Relaxed structures from a DFT study of Sb at the coincidence interface of Cu(111) with bcc Ta(110)

They can include metastable forms and reference structures, such as a clean host or a free molecule. Learned potentials proposed many of the starting structures, and made any amorphous part.

A periodic cell (Cu97SbTa40), relaxed in r2SCAN with the first 24 atoms held:
138
Lattice="7.5846 4.379 0 -2.5282 8.7579 0 0.9129 1.7468 23.9855" pbc="T T T"
Ta 0.338 3.872 20.048
Ta 3.619 4.77 20.002
Ta 6.896 5.652 20.015
Ta 4.634 7.392 20.05
Ta -0.975 8.268 20.037
Ta 0.043 10.903 19.997
Ta 3.338 11.817 20.033
Ta 1.357 6.507 20.109
Ta 2.33 9.189 20.098
Ta 5.619 10.016 20.083
Cu 1.108 2.26 22.237
Cu 2.27 4.449 22.222
Cu 5.094 4.63 22.236
Cu 1.385 11.192 22.22
Cu 3.554 6.615 22.31
Cu 6.22 6.824 22.319
Cu 0.084 9.008 22.298
Cu 5.026 13.202 22.303
Cu 4.904 8.844 22.408
Cu 3.815 10.988 22.425
Cu 6.289 11.154 22.401
Cu 7.389 9.021 22.455
Cu 1.112 6.769 22.619
Cu 2.482 8.844 22.604
Cu 2.807 2.095 0.328
Cu 0.249 2.048 0.409
Cu 6.589 4.243 0.389
Cu 4.063 4.253 0.396
Cu -0.972 8.677 0.369
Cu 2.805 10.819 0.408
Cu 5.352 10.848 0.448
Cu 1.522 4.214 0.495
Cu 2.807 6.388 0.548
Cu 5.311 6.424 0.499
Cu 4.076 8.608 0.506
Cu 1.532 8.656 0.495
Cu -1.029 4.248 0.586
Cu 0.245 6.468 0.591
Cu 1.553 1.356 2.455
Cu 0.267 3.513 2.545
Cu 2.814 3.526 2.487
Cu 5.341 3.531 2.471
Cu 4.064 5.697 2.546
Cu 6.604 5.713 2.501
Cu 2.775 7.896 2.548
Cu 1.532 10.113 2.492
Cu 4.053 10.099 2.509
Cu 5.338 12.303 2.482
Cu -1.027 5.72 2.587
Cu 1.516 5.7 2.57
Cu 0.25 7.927 2.552
Cu 5.298 7.889 2.578
Cu 0.288 0.619 4.543
Cu 4.072 2.803 4.544
Cu 1.544 2.803 4.551
Cu 0.241 4.987 4.609
Cu 2.789 4.984 4.579
Cu 5.339 4.989 4.555
Cu -1.015 7.18 4.619
Cu 1.503 7.169 4.611
Cu 4.029 7.168 4.607
Cu 6.58 7.181 4.585
Cu 0.266 9.374 4.575
Cu 2.781 9.357 4.576
Cu 5.288 9.361 4.622
Cu 4.066 11.555 4.551
Cu 0.271 2.086 6.593
Cu 2.791 2.076 6.608
Cu 1.509 4.273 6.614
Cu 4.062 4.267 6.59
Cu 6.605 4.256 6.586
Cu 5.311 6.459 6.619
Cu 2.797 10.803 6.605
Cu 0.238 6.444 6.699
Cu 2.76 6.437 6.662
Cu -1.007 8.638 6.664
Cu 1.509 8.62 6.66
Cu 4.029 8.619 6.692
Cu 6.559 8.65 6.668
Cu 5.303 10.819 6.688
Cu 2.76 3.581 8.611
Cu 6.604 5.719 8.59
Cu 1.484 10.105 8.643
Cu 2.796 12.267 8.58
Cu 1.488 1.359 8.681
Cu 0.268 3.546 8.661
Cu 4.054 5.751 8.658
Cu 2.774 7.849 8.748
Cu 5.348 7.914 8.749
Cu 5.279 12.267 8.747
Cu -1.005 5.727 8.8
Cu 1.506 5.712 8.772
Cu 0.226 7.905 8.766
Cu 4.055 10.075 8.752
Cu 5.358 4.943 10.537
Cu 3.959 2.939 10.583
Cu 6.71 7.073 10.702
Cu 1.572 2.879 10.752
Cu 2.932 5.131 10.842
Cu 0.063 9.488 10.795
Cu 5.225 13.702 10.809
Cu 0.29 4.862 10.858
Cu -1.076 7.268 10.881
Cu 3.912 11.53 10.912
Cu 1.345 6.996 10.987
Cu 4.333 7.187 10.969
Sb 2.614 9.233 10.964
Cu 5.459 9.448 10.97
Ta 0.965 1.702 13.107
Ta 1.946 4.313 13.126
Ta 5.271 5.212 13.067
Ta 6.278 7.842 13.144
Ta 1.743 11.324 13.102
Ta -0.312 6.065 13.176
Ta 2.963 6.921 13.192
Ta 0.696 8.653 13.208
Ta 5.05 12.221 13.177
Ta 4.07 9.588 13.283
Ta 0.338 3.885 15.442
Ta 3.62 4.751 15.395
Ta 6.905 5.648 15.407
Ta 0.083 10.888 15.404
Ta 3.366 11.78 15.434
Ta 1.346 6.509 15.475
Ta 4.627 7.378 15.462
Ta -0.935 8.265 15.471
Ta 2.36 9.142 15.495
Ta 5.652 10.016 15.511
Ta 0.964 1.706 17.725
Ta 1.973 4.334 17.734
Ta 5.248 5.209 17.719
Ta 1.707 11.339 17.73
Ta -0.3 6.072 17.806
Ta 2.975 6.964 17.787
Ta 6.265 7.826 17.765
Ta 0.708 8.708 17.785
Ta 3.985 9.595 17.807
Ta 5.002 12.219 17.758

A periodic cell (Cu97SbTa40), relaxed in r2SCAN with the first 24 atoms held:
138
Lattice="7.5846 4.379 0 -2.5282 8.7579 0 0.9129 1.7468 23.9855" pbc="T T T"
Ta 0.338 3.872 20.048
Ta 3.619 4.77 20.002
Ta 6.896 5.652 20.015
Ta 4.634 7.392 20.05
Ta -0.975 8.268 20.037
Ta 0.043 10.903 19.997
Ta 3.338 11.817 20.033
Ta 1.357 6.507 20.109
Ta 2.33 9.189 20.098
Ta 5.619 10.016 20.083
Cu 1.108 2.26 22.237
Cu 2.27 4.449 22.222
Cu 5.094 4.63 22.236
Cu 1.385 11.192 22.22
Cu 3.554 6.615 22.31
Cu 6.22 6.824 22.319
Cu 0.084 9.008 22.298
Cu 5.026 13.202 22.303
Cu 4.904 8.844 22.408
Cu 3.815 10.988 22.425
Cu 6.289 11.154 22.401
Cu 7.389 9.021 22.455
Cu 1.112 6.769 22.619
Cu 2.482 8.844 22.604
Cu 2.834 2.092 0.33
Cu 0.277 2.046 0.406
Cu 4.091 4.249 0.395
Cu 6.615 4.24 0.388
Cu -0.944 8.674 0.368
Cu 2.834 10.816 0.41
Cu 5.38 10.845 0.445
Cu 1.549 4.212 0.492
Cu 2.831 6.384 0.545
Cu 5.338 6.422 0.5
Cu 4.104 8.604 0.504
Cu 1.559 8.651 0.5
Cu -1.002 4.243 0.589
Cu 0.274 6.463 0.596
Cu 1.605 1.349 2.453
Cu 0.318 3.508 2.544
Cu 2.866 3.521 2.483
Cu 5.392 3.524 2.472
Cu 4.114 5.691 2.542
Cu 6.656 5.707 2.497
Cu 2.827 7.888 2.549
Cu 1.584 10.104 2.495
Cu 4.106 10.091 2.508
Cu 5.39 12.295 2.478
Cu -0.975 5.712 2.593
Cu 1.566 5.692 2.575
Cu 0.303 7.918 2.56
Cu 5.349 7.882 2.581
Cu 0.364 0.61 4.538
Cu 1.622 2.796 4.546
Cu 4.147 2.794 4.542
Cu 5.411 4.982 4.55
Cu 4.143 11.544 4.548
Cu 0.317 4.975 4.62
Cu 2.864 4.976 4.581
Cu -0.942 7.17 4.622
Cu 1.582 7.158 4.617
Cu 4.105 7.156 4.61
Cu 6.655 7.169 4.584
Cu 2.858 9.346 4.575
Cu 5.366 9.349 4.627
Cu 0.341 9.366 4.578
Cu 0.375 2.078 6.586
Cu 2.892 2.066 6.614
Cu 6.704 4.245 6.573
Cu 1.614 4.26 6.626
Cu 4.158 4.252 6.585
Cu 5.41 6.443 6.624
Cu 2.893 10.789 6.599
Cu 0.339 6.435 6.701
Cu 2.862 6.427 6.678
Cu -0.909 8.626 6.664
Cu 1.608 8.609 6.654
Cu 4.124 8.609 6.691
Cu 6.666 8.637 6.673
Cu 5.396 10.8 6.696
Cu 2.889 3.563 8.633
Cu 6.74 5.701 8.59
Cu 2.925 12.246 8.559
Cu 0.394 3.529 8.687
Cu 4.179 5.695 8.66
Cu 5.476 7.918 8.705
Cu -0.91 10.118 8.669
Cu 1.626 10.063 8.655
Cu 5.403 12.252 8.73
Cu -0.886 5.723 8.798
Cu 1.624 5.696 8.783
Cu 0.358 7.899 8.766
Cu 2.852 7.879 8.761
Cu 4.138 10.054 8.786
Cu 1.641 11.597 10.542
Cu 5.571 4.853 10.569
Cu 0.268 9.467 10.73
Cu 1.758 2.853 10.798
Cu 6.902 7.061 10.764
Cu 5.42 13.689 10.768
Cu 0.433 4.883 10.874
Cu 3.059 5.002 10.907
Cu -0.939 7.292 10.872
Cu 4.032 11.421 10.867
Cu 1.469 7.077 10.97
Sb 4.333 7.29 10.959
Cu 2.626 9.328 10.961
Cu 5.591 9.532 10.992
Ta 0.931 1.713 13.107
Ta 5.205 5.196 13.094
Ta 1.676 11.309 13.071
Ta 5.01 12.23 13.143
Ta 1.904 4.322 13.169
Ta -0.321 6.092 13.176
Ta 6.248 7.877 13.197
Ta 0.673 8.69 13.159
Ta 3.99 9.615 13.195
Ta 2.886 6.95 13.278
Ta 3.592 4.758 15.421
Ta 6.872 5.651 15.405
Ta 0.05 10.891 15.405
Ta 3.336 11.784 15.409
Ta 0.303 3.897 15.461
Ta 1.302 6.524 15.512
Ta 4.595 7.397 15.484
Ta -0.968 8.275 15.452
Ta 2.33 9.161 15.476
Ta 5.606 10.03 15.473
Ta 0.945 1.704 17.725
Ta 1.959 4.335 17.741
Ta 5.238 5.209 17.725
Ta 1.697 11.338 17.723
Ta -0.324 6.08 17.805
Ta 2.962 6.972 17.797
Ta 6.247 7.832 17.771
Ta 0.691 8.713 17.778
Ta 3.972 9.602 17.798
Ta 4.987 12.221 17.751

A periodic cell (Cu97SbTa40), relaxed in r2SCAN with the first 24 atoms held:
138
Lattice="7.5846 4.379 0 -2.5282 8.7579 0 0.9129 1.7468 23.9855" pbc="T T T"
Ta 0.338 3.872 20.048
Ta 3.619 4.77 20.002
Ta 6.896 5.652 20.015
Ta 4.634 7.392 20.05
Ta -0.975 8.268 20.037
Ta 0.043 10.903 19.997
Ta 3.338 11.817 20.033
Ta 1.357 6.507 20.109
Ta 2.33 9.189 20.098
Ta 5.619 10.016 20.083
Cu 1.108 2.26 22.237
Cu 2.27 4.449 22.222
Cu 5.094 4.63 22.236
Cu 1.385 11.192 22.22
Cu 3.554 6.615 22.31
Cu 6.22 6.824 22.319
Cu 0.084 9.008 22.298
Cu 5.026 13.202 22.303
Cu 4.904 8.844 22.408
Cu 3.815 10.988 22.425
Cu 6.289 11.154 22.401
Cu 7.389 9.021 22.455
Cu 1.112 6.769 22.619
Cu 2.482 8.844 22.604
Cu 2.822 2.071 0.331
Cu 0.262 2.023 0.406
Cu 4.077 4.228 0.396
Cu 6.602 4.219 0.388
Cu -0.956 8.654 0.367
Cu 2.822 10.796 0.411
Cu 5.367 10.822 0.447
Cu 1.536 4.187 0.489
Cu 2.819 6.361 0.543
Cu 5.326 6.401 0.501
Cu 1.548 8.632 0.499
Cu 4.092 8.582 0.505
Cu -1.015 4.222 0.586
Cu 0.262 6.443 0.594
Cu 1.58 1.31 2.454
Cu 0.293 3.465 2.541
Cu 2.841 3.481 2.486
Cu 5.368 3.489 2.474
Cu 4.087 5.653 2.545
Cu 6.63 5.667 2.499
Cu 2.805 7.849 2.548
Cu 1.563 10.069 2.493
Cu 4.084 10.053 2.511
Cu 5.368 12.258 2.474
Cu 1.542 5.65 2.568
Cu -0.999 5.67 2.589
Cu 5.326 7.842 2.584
Cu 0.28 7.882 2.553
Cu 0.327 0.553 4.536
Cu 1.583 2.738 4.55
Cu 4.114 2.741 4.542
Cu 4.109 11.495 4.544
Cu 0.28 4.913 4.612
Cu 2.824 4.918 4.582
Cu 5.373 4.931 4.558
Cu -0.975 7.113 4.608
Cu 1.547 7.097 4.604
Cu 4.069 7.103 4.618
Cu 6.619 7.111 4.59
Cu 0.309 9.311 4.567
Cu 2.826 9.292 4.575
Cu 5.333 9.293 4.632
Cu 0.323 2 6.595
Cu 2.851 1.992 6.6
Cu 1.561 4.174 6.628
Cu 4.11 4.188 6.593
Cu 6.653 4.182 6.578
Cu 5.362 6.38 6.639
Cu 1.571 8.526 6.636
Cu -0.956 8.557 6.638
Cu 2.853 10.725 6.593
Cu 0.287 6.351 6.678
Cu 2.821 6.351 6.68
Cu 4.086 8.54 6.705
Cu 6.612 8.552 6.685
Cu 5.348 10.733 6.686
Cu 2.849 3.47 8.627
Cu 6.672 5.624 8.605
Cu 1.581 9.967 8.619
Cu 2.875 12.166 8.563
Cu 0.318 3.427 8.71
Cu 1.575 5.567 8.723
Cu 4.149 5.63 8.701
Cu 0.278 7.825 8.695
Cu -0.962 10.033 8.656
Cu 5.34 12.176 8.717
Cu -0.972 5.613 8.774
Cu 2.861 7.787 8.769
Cu 5.391 7.811 8.792
Cu 4.076 9.964 8.793
Cu 1.605 11.444 10.515
Cu 5.511 4.78 10.585
Cu 0.217 9.416 10.715
Cu 1.706 2.811 10.781
Cu 6.756 6.909 10.774
Cu 5.389 13.618 10.768
Cu 0.208 4.68 10.931
Cu 3.153 4.888 10.942
Cu -1.087 7.146 10.854
Cu 5.374 9.326 10.912
Cu 3.996 11.372 10.882
Sb 1.477 6.909 10.959
Cu 4.347 7.124 10.989
Cu 2.709 9.232 10.955
Ta 0.925 1.747 13.101
Ta 5.247 5.27 13.093
Ta 1.705 11.377 13.056
Ta 4.995 12.27 13.147
Ta 1.896 4.357 13.159
Ta -0.359 6.102 13.222
Ta 6.227 7.893 13.152
Ta 0.708 8.75 13.171
Ta 3.998 9.646 13.209
Ta 3.014 6.996 13.278
Ta 0.308 3.925 15.446
Ta 3.599 4.787 15.42
Ta 6.891 5.679 15.415
Ta -0.95 8.304 15.445
Ta 0.059 10.926 15.386
Ta 3.342 11.817 15.419
Ta 1.327 6.551 15.5
Ta 4.616 7.425 15.494
Ta 2.336 9.191 15.475
Ta 5.609 10.057 15.492
Ta 0.954 1.719 17.722
Ta 1.961 4.349 17.743
Ta 5.243 5.22 17.728
Ta 1.698 11.355 17.721
Ta -0.314 6.093 17.807
Ta 2.964 6.983 17.799
Ta 6.255 7.845 17.77
Ta 0.696 8.724 17.776
Ta 3.973 9.615 17.796
Ta 4.997 12.236 17.754

A periodic cell (Cu97SbTa40), relaxed in r2SCAN with the first 24 atoms held:
138
Lattice="7.5846 4.379 0 -2.5282 8.7579 0 0.9129 1.7468 23.9855" pbc="T T T"
Ta 0.338 3.872 20.048
Ta 3.619 4.77 20.002
Ta 6.896 5.652 20.015
Ta 4.634 7.392 20.05
Ta -0.975 8.268 20.037
Ta 0.043 10.903 19.997
Ta 3.338 11.817 20.033
Ta 1.357 6.507 20.109
Ta 2.33 9.189 20.098
Ta 5.619 10.016 20.083
Cu 1.108 2.26 22.237
Cu 2.27 4.449 22.222
Cu 5.094 4.63 22.236
Cu 1.385 11.192 22.22
Cu 3.554 6.615 22.31
Cu 6.22 6.824 22.319
Cu 0.084 9.008 22.298
Cu 5.026 13.202 22.303
Cu 4.904 8.844 22.408
Cu 3.815 10.988 22.425
Cu 6.289 11.154 22.401
Cu 7.389 9.021 22.455
Cu 1.112 6.769 22.619
Cu 2.482 8.844 22.604
Cu 2.82 2.116 0.33
Cu 0.263 2.072 0.41
Cu 4.075 4.275 0.396
Cu 6.601 4.264 0.388
Cu -0.958 8.701 0.364
Cu 2.817 10.84 0.409
Cu 5.365 10.87 0.443
Cu 1.536 4.239 0.498
Cu 5.324 6.446 0.5
Cu 4.089 8.63 0.507
Cu 1.545 8.677 0.496
Cu -1.018 4.268 0.585
Cu 2.82 6.413 0.551
Cu 0.258 6.49 0.591
Cu 1.577 1.395 2.458
Cu 0.292 3.554 2.545
Cu 2.839 3.567 2.489
Cu 5.362 3.57 2.474
Cu 4.089 5.739 2.546
Cu 6.628 5.75 2.5
Cu 4.076 10.138 2.507
Cu 1.556 10.151 2.498
Cu 5.362 12.342 2.474
Cu 1.54 5.744 2.573
Cu -1.004 5.759 2.583
Cu 2.799 7.939 2.553
Cu 5.324 7.927 2.577
Cu 0.275 7.969 2.553
Cu 0.322 0.67 4.543
Cu 4.099 11.61 4.547
Cu 1.582 2.861 4.553
Cu 4.104 2.86 4.555
Cu 0.276 5.045 4.607
Cu 2.826 5.044 4.577
Cu 5.37 5.044 4.556
Cu -0.982 7.238 4.607
Cu 1.539 7.234 4.616
Cu 4.068 7.228 4.607
Cu 6.618 7.233 4.581
Cu 0.3 9.433 4.585
Cu 2.817 9.418 4.586
Cu 5.324 9.416 4.614
Cu 2.84 2.147 6.632
Cu 0.326 2.151 6.587
Cu 4.1 4.343 6.601
Cu 6.645 4.322 6.587
Cu 1.563 4.35 6.61
Cu 5.357 6.525 6.613
Cu 2.835 10.886 6.617
Cu 0.292 6.532 6.681
Cu 2.809 6.526 6.659
Cu -0.961 8.707 6.665
Cu 1.563 8.708 6.679
Cu 4.072 8.695 6.694
Cu 6.607 8.715 6.657
Cu 5.343 10.89 6.672
Cu 5.369 3.601 8.602
Cu 2.816 3.665 8.631
Cu 6.663 5.805 8.579
Cu 1.553 1.436 8.691
Cu 0.336 3.62 8.651
Cu -0.918 5.837 8.716
Cu 1.58 5.812 8.743
Cu 4.088 5.845 8.657
Cu 5.38 7.974 8.716
Cu 1.565 10.183 8.711
Cu 4.048 10.17 8.738
Cu 5.343 12.36 8.739
Cu 0.313 8.02 8.774
Cu 2.818 7.977 8.818
Cu 5.402 5.096 10.524
Cu 4.015 3.007 10.61
Cu 6.778 7.135 10.704
Cu 1.609 2.947 10.764
Cu 0.451 5.019 10.839
Cu 0.207 9.628 10.795
Cu 5.277 13.75 10.796
Cu 2.974 5.179 10.86
Cu 1.558 7.205 10.914
Cu -0.861 7.471 10.938
Cu 3.825 11.635 10.927
Cu 4.256 7.29 10.955
Cu 2.597 9.4 10.985
Sb 5.462 9.61 10.952
Ta 0.971 1.67 13.109
Ta 1.951 4.282 13.134
Ta 5.231 5.147 13.059
Ta 1.698 11.262 13.108
Ta -0.292 6.056 13.217
Ta 2.952 6.894 13.204
Ta 6.232 7.778 13.165
Ta 0.723 8.644 13.158
Ta 5.051 12.191 13.164
Ta 3.938 9.545 13.277
Ta 0.316 3.859 15.438
Ta 3.608 4.721 15.409
Ta 6.894 5.615 15.391
Ta 0.06 10.862 15.418
Ta 3.356 11.752 15.434
Ta 1.336 6.486 15.49
Ta 4.613 7.35 15.466
Ta -0.943 8.239 15.452
Ta 2.334 9.117 15.504
Ta 5.623 9.992 15.497
Ta 0.951 1.692 17.724
Ta 1.962 4.32 17.74
Ta 5.245 5.193 17.719
Ta 1.7 11.328 17.733
Ta -0.312 6.061 17.806
Ta 2.971 6.951 17.785
Ta 6.256 7.816 17.764
Ta 0.696 8.695 17.783
Ta 3.981 9.585 17.807
Ta 4.999 12.207 17.758

A periodic cell (Cu97SbTa40), relaxed in r2SCAN with the first 24 atoms held:
138
Lattice="7.5846 4.379 0 -2.5282 8.7579 0 0.9129 1.7468 23.9855" pbc="T T T"
Ta 0.338 3.872 20.048
Ta 3.619 4.77 20.002
Ta 6.896 5.652 20.015
Ta 4.634 7.392 20.05
Ta -0.975 8.268 20.037
Ta 0.043 10.903 19.997
Ta 3.338 11.817 20.033
Ta 1.357 6.507 20.109
Ta 2.33 9.189 20.098
Ta 5.619 10.016 20.083
Cu 1.108 2.26 22.237
Cu 2.27 4.449 22.222
Cu 5.094 4.63 22.236
Cu 1.385 11.192 22.22
Cu 3.554 6.615 22.31
Cu 6.22 6.824 22.319
Cu 0.084 9.008 22.298
Cu 5.026 13.202 22.303
Cu 4.904 8.844 22.408
Cu 3.815 10.988 22.425
Cu 6.289 11.154 22.401
Cu 7.389 9.021 22.455
Cu 1.112 6.769 22.619
Cu 2.482 8.844 22.604
Cu 2.793 2.119 0.33
Cu 0.237 2.075 0.412
Cu 4.048 4.278 0.393
Cu 6.573 4.267 0.387
Cu -0.987 8.704 0.367
Cu 2.79 10.843 0.408
Cu 5.334 10.873 0.446
Cu 1.51 4.241 0.501
Cu 5.295 6.45 0.498
Cu 4.063 8.634 0.508
Cu 1.516 8.68 0.492
Cu -1.044 4.272 0.582
Cu 2.792 6.416 0.553
Cu 0.23 6.494 0.587
Cu 1.525 1.402 2.463
Cu 0.242 3.561 2.547
Cu 2.79 3.573 2.49
Cu 5.31 3.575 2.472
Cu 4.038 5.744 2.545
Cu 6.577 5.757 2.498
Cu 2.747 7.947 2.548
Cu 0.219 7.976 2.55
Cu 4.021 10.143 2.511
Cu 1.502 10.157 2.495
Cu 5.306 12.347 2.478
Cu 1.488 5.75 2.571
Cu -1.059 5.766 2.577
Cu 5.274 7.935 2.576
Cu 0.245 0.68 4.546
Cu 1.51 2.871 4.558
Cu 4.03 2.865 4.554
Cu 0.199 5.057 4.601
Cu 2.75 5.052 4.575
Cu 5.297 5.051 4.553
Cu -1.065 7.247 4.609
Cu 1.457 7.246 4.605
Cu 3.991 7.237 4.598
Cu 6.547 7.242 4.578
Cu 0.223 9.442 4.59
Cu 2.735 9.425 4.59
Cu 5.246 9.425 4.614
Cu 4.019 11.617 4.551
Cu 0.233 2.164 6.591
Cu 2.745 2.157 6.642
Cu 6.547 4.328 6.59
Cu 1.459 4.365 6.606
Cu 3.999 4.351 6.589
Cu 2.697 6.544 6.633
Cu 5.263 6.542 6.599
Cu 6.506 8.729 6.648
Cu 2.736 10.887 6.632
Cu 0.178 6.543 6.682
Cu -1.058 8.722 6.666
Cu 1.456 8.716 6.693
Cu 3.967 8.7 6.688
Cu 5.241 10.894 6.683
Cu 0.205 3.648 8.636
Cu 5.22 3.627 8.587
Cu 2.682 3.677 8.635
Cu 6.538 5.823 8.571
Cu 3.953 5.874 8.597
Cu 1.43 1.444 8.709
Cu 1.45 5.839 8.717
Cu 5.259 8.023 8.716
Cu 1.431 10.192 8.738
Cu 5.252 12.374 8.718
Cu -1.048 5.828 8.77
Cu 0.187 8.023 8.796
Cu 2.701 7.994 8.825
Cu 3.975 10.134 8.754
Cu 5.186 5.198 10.499
Cu 6.585 7.21 10.636
Cu 3.78 3.062 10.691
Cu 1.411 2.942 10.763
Cu 0.276 5.02 10.802
Cu 7.673 5.08 10.847
Cu 2.797 5.256 10.782
Cu 0.076 9.605 10.834
Cu 1.401 7.196 10.922
Cu -1.013 7.393 10.934
Cu 4.151 7.418 10.918
Cu 2.497 9.314 11.018
Cu 5.463 9.496 10.952
Sb 3.774 11.566 10.95
Ta 1.016 1.664 13.137
Ta 1.994 4.269 13.105
Ta 5.292 5.167 13.055
Ta 6.294 7.8 13.115
Ta -0.266 6.019 13.181
Ta 2.975 6.883 13.168
Ta 0.73 8.616 13.18
Ta 4.029 9.491 13.214
Ta 1.739 11.221 13.167
Ta 5.121 12.179 13.273
Ta 0.353 3.857 15.43
Ta 3.643 4.717 15.396
Ta 6.917 5.613 15.405
Ta 4.645 7.339 15.44
Ta 0.095 10.854 15.435
Ta 1.369 6.469 15.478
Ta -0.9 8.229 15.5
Ta 2.381 9.098 15.48
Ta 5.657 9.969 15.487
Ta 3.384 11.737 15.461
Ta 0.964 1.692 17.727
Ta 1.982 4.321 17.734
Ta 5.255 5.196 17.719
Ta 1.718 11.324 17.738
Ta -0.293 6.053 17.804
Ta 2.986 6.948 17.779
Ta 6.27 7.815 17.756
Ta 0.718 8.688 17.79
Ta 3.997 9.574 17.803
Ta 5.01 12.2 17.769

A periodic cell (Cu97SbTa40), relaxed in r2SCAN with the first 24 atoms held:
138
Lattice="7.5846 4.379 0 -2.5282 8.7579 0 0.9129 1.7468 23.9855" pbc="T T T"
Ta 0.338 3.872 20.048
Ta 3.619 4.77 20.002
Ta 6.896 5.652 20.015
Ta 4.634 7.392 20.05
Ta -0.975 8.268 20.037
Ta 0.043 10.903 19.997
Ta 3.338 11.817 20.033
Ta 1.357 6.507 20.109
Ta 2.33 9.189 20.098
Ta 5.619 10.016 20.083
Cu 1.108 2.26 22.237
Cu 2.27 4.449 22.222
Cu 5.094 4.63 22.236
Cu 1.385 11.192 22.22
Cu 3.554 6.615 22.31
Cu 6.22 6.824 22.319
Cu 0.084 9.008 22.298
Cu 5.026 13.202 22.303
Cu 4.904 8.844 22.408
Cu 3.815 10.988 22.425
Cu 6.289 11.154 22.401
Cu 7.389 9.021 22.455
Cu 1.112 6.769 22.619
Cu 2.482 8.844 22.604
Cu 2.846 2.067 0.329
Cu 0.286 2.021 0.404
Cu 4.101 4.225 0.396
Cu 6.626 4.216 0.385
Cu -0.933 8.65 0.368
Cu 2.843 10.792 0.411
Cu 5.39 10.817 0.447
Cu 1.555 4.183 0.487
Cu 2.84 6.356 0.54
Cu 5.348 6.396 0.501
Cu 1.571 8.626 0.502
Cu 4.114 8.577 0.504
Cu -0.993 4.217 0.59
Cu 0.283 6.436 0.6
Cu 1.624 1.304 2.448
Cu 0.332 3.458 2.544
Cu 2.882 3.474 2.477
Cu 5.412 3.481 2.469
Cu 4.129 5.646 2.544
Cu 6.674 5.661 2.495
Cu 2.847 7.838 2.549
Cu 4.125 10.044 2.51
Cu 1.606 10.059 2.493
Cu 5.41 12.249 2.472
Cu 1.583 5.64 2.57
Cu -0.958 5.66 2.598
Cu 5.367 7.834 2.589
Cu 0.324 7.87 2.557
Cu 0.394 0.546 4.529
Cu 1.646 2.73 4.543
Cu 4.177 2.733 4.531
Cu 5.437 4.92 4.549
Cu 4.173 11.485 4.543
Cu 0.341 4.899 4.621
Cu 2.886 4.905 4.581
Cu -0.914 7.101 4.616
Cu 1.609 7.079 4.608
Cu 4.131 7.088 4.625
Cu 6.679 7.1 4.596
Cu 0.371 9.297 4.564
Cu 2.887 9.275 4.573
Cu 5.39 9.28 4.642
Cu 0.41 1.993 6.592
Cu 1.643 4.166 6.638
Cu 4.197 4.173 6.585
Cu 5.45 6.366 6.643
Cu -0.87 8.543 6.647
Cu 1.65 8.499 6.63
Cu 0.407 10.733 6.58
Cu 2.936 10.708 6.576
Cu 4.215 12.936 6.566
Cu 0.366 6.334 6.684
Cu 2.899 6.335 6.689
Cu 4.156 8.515 6.722
Cu 6.69 8.541 6.696
Cu 5.43 10.719 6.696
Cu 2.997 12.148 8.542
Cu 2.95 3.421 8.599
Cu 6.779 5.617 8.618
Cu 1.686 9.928 8.582
Cu -0.854 10.024 8.649
Cu 0.413 3.416 8.725
Cu 4.266 5.627 8.669
Cu 0.395 7.776 8.72
Cu 5.446 12.174 8.713
Cu -0.86 5.608 8.795
Cu 1.64 5.596 8.754
Cu 2.923 7.757 8.831
Cu 5.488 7.805 8.8
Cu 4.177 9.937 8.78
Cu 1.785 11.351 10.485
Cu 5.707 4.739 10.635
Cu 0.382 9.327 10.647
Cu 1.813 2.706 10.834
Cu 6.867 6.931 10.806
Cu -0.931 7.139 10.828
Cu -2.028 9.241 10.771
Cu 4.148 11.318 10.833
Cu 0.336 4.755 10.931
Sb 3.166 4.968 10.94
Cu 2.783 9.125 10.944
Cu 5.507 9.342 10.925
Cu 1.458 7.02 10.962
Cu 4.438 7.217 11.02
Ta 1.675 11.364 13.049
Ta 0.888 1.752 13.131
Ta 5.224 5.307 13.142
Ta 0.669 8.737 13.126
Ta 4.97 12.28 13.126
Ta -0.36 6.144 13.191
Ta 2.928 7.038 13.214
Ta 6.231 7.92 13.168
Ta 3.984 9.652 13.183
Ta 1.836 4.364 13.263
Ta 3.582 4.802 15.446
Ta 6.863 5.688 15.43
Ta -0.976 8.308 15.439
Ta 0.045 10.93 15.399
Ta 3.32 11.822 15.408
Ta 0.274 3.934 15.492
Ta 1.304 6.571 15.492
Ta 4.578 7.441 15.468
Ta 2.314 9.2 15.454
Ta 5.59 10.071 15.48
Ta 0.945 1.718 17.725
Ta 5.229 5.226 17.732
Ta 1.693 11.354 17.723
Ta 4.982 12.235 17.75
Ta 1.955 4.356 17.754
Ta -0.325 6.1 17.804
Ta 2.953 6.993 17.795
Ta 6.238 7.852 17.774
Ta 0.686 8.726 17.768
Ta 3.963 9.619 17.792
